Computed values

intergranular diffusion of Se along the Σ5 (210)[001] symmetrical tilt boundary in fcc Ag by RPBE (remark: the same calculation in r2SCAN missed its lab check; may depend on the cell's width) -> segregation energy relative to the most stable site in bulk Ag (negative = favourable) -0.39 eV